First-principles data

r2SCAN meta-GGA predicts that a LiSrTa2O6F(010) slab in Imma, orthorhombic has a surface energy γ of 1.53 J/m^2.